DFT results

1. CrF<sub>10</sub>Sb [P2<sub>1</sub>/c, No. 14]: r²SCAN+U+rVV10 mean Bader atomic volume of chromium 6.0 Å^3, mean Bader atomic volume of antimony 8.2 Å^3, mean Bader atomic volume of fluorine 14.0 Å^3
2. La<sub>2</sub>PPd<sub>4</sub>Si<sub>3</sub> [P4mm, No. 99]: DFT-r2SCAN maximum ρλ over the transport axes 16.4 ×10⁻¹⁶ Ω m²
3. Ge<sub>2</sub>In<sub>5</sub>Sr<sub>4</sub> [P2/m, No. 10]: DFT-r2SCAN mean Bader effective charge Q<sub>B</sub> of Sr 1.35 e, mean Bader effective charge Q<sub>B</sub> of In -0.66 e, mean Bader effective charge Q<sub>B</sub> of Ge -1.04 e
4. Sc3Pd2CuAl3 [P-62m]: DFT-r2SCAN reflection dip wavelength λ<sub>dip</sub> 690 nm, reflectivity at the bottom of the spectral dip 57 %